PBEsol run on diffusion of the pair of substitutional Mn and a vacancy on Ti sites along the (131) twin boundary in C54 TiSi2, with a the shortest axis and c the longest (remark: not checked against measurements) finished: segregation energy from the same defect in bulk TiSi2 (negative if bound) = -1.23 eV